First-principles data

1. rutile SnO2, Co_Sn defect, q = -1, S = 2, near-D2h (mmm) point group: r2SCAN on HSE06 geometries sum of Co atomic spin populations 3.11 electrons, sum of O atomic spin populations 0.87 electrons, sum of Sn atomic spin populations 0.02 electrons
2. bare Ir(111), Cl atom (bonded to Nb) of intact adsorbed NbCl5, coverage 0.98 per nm²: r2SCAN on r2SCAN+rVV10 geometries (remark: a charge-transfer final state, so the main line may lie higher) Cl Bader charge (core-hole state, incl. hole charge) 0.03 e, increase in the adsorbate's Bader electron population with the core hole (an overestimate of the charge transfer) 0.85
3. Ga2O3 (amorphous), O atom (bonded to 3 Ga; 3.16 Å from the defect) at an O vacancy holding two H (charge 0; as two H on metals; the missing O was bonded to 3 Ga; nearest metals Ga at 1.6 Å, Ga at 2.0 Å, Ga at 2.1 Å, Ga at 3.0 Å and Ga at 3.6 Å): r2SCAN meta-GGA (remark: such values missed their lab check; a learned potential made the glass) C_Q (e²qQ/h) of ¹⁷O 5.53 MHz, quadrupole asymmetry parameter η 0.29
4. zinc-blende InSb (F-43m), Cd on In's site: r2SCAN+rVV10 with HSE06 band edges + a hydrogenic model with r2SCAN's band mass (remark: an unsure finite-size correction; spin-orbit coupling matters here, and is left out; this method missed its lab check) (0/-) thermodynamic transition level above the valence band edge 0.02 eV, (0/-) thermodynamic transition level below the conduction band edge 0.34 eV [measured: InSb (F-43m): defect level above the valence band 10 meV (for Cd, acceptor, approximate value), defect level above the valence band 8.1 meV (single crystal, for Cd, shallow acceptor, ground state, zero-field intercept, magneto-optical photoconductivity)]
5. a single Cr adatom at an A step (with a square microfacet) of Rh(111): transition-state theory on PBEsol (remark: the same calculation in r2SCAN+rVV10 missed its lab check on barriers; the prefactor is assumed, and may be tenfold off) exchange-mediated step-descent rate per path, 25 °C 4.1e+06 s⁻¹, exchange-mediated step-descent rate per path, 100 °C 6.2e+07 s⁻¹, exchange-mediated step-descent rate per path, 250 °C 1.4e+09 s⁻¹, exchange-mediated step-descent rate per path, 400 °C 7.7e+09 s⁻¹
6. a-In–Ga–Zn–O with cation ratio In:Ga:Zn = 2:1:2, O atom (bonded to 3 In and 1 Zn; to 2 In and 1 Zn without the defect; 2.72 Å from the defect) at an O vacancy (charge +2; the missing O was bonded to 3 In; nearest metals In at 2.3 Å, In at 2.4 Å, In at 2.5 Å, Zn at 3.2 Å and In at 3.4 Å): LAK on r2SCAN geometries (remark: such values missed their lab check; a learned potential made the glass; includes a lasting rearrangement of the glass) C_Q (e²qQ/h) of ¹⁷O 2.94 MHz
7. α-cristobalite SiO2(101) with 4.9 single silanols per nm², reaction O-H* + BCl3 + MeNH2 → O-BCl2* + MeNH2·HCl (first ligand exchange), 1.63 nm² cell: r2SCAN+rVV10 (remark: the saddle covers only a later part of the step) zero-point correction to the activation barrier (from the start of the path) -0.02 eV, zero-point energy correction to the transition-state energy relative to the separated reactants 0.16 eV
8. hydroxyl-covered monoclinic ZrO2(-111) with a bridging OH density of 4.5 × 10¹⁴ cm⁻², surface Zr atom (bonded to 6 O, and to N of the adsorbate; 1.5 Å below the adsorbate-free surface's top heavy atom) beside intact adsorbed trisilylamine, 0.75 nm⁻² coverage: HSE06 ΔSCF on r2SCAN+rVV10 geometries (remark: its lab check passed, but had no case like this; less sure for a transition metal in a compound) Zr 3d5/2 binding energy shift relative to the substrate peak -0.01 eV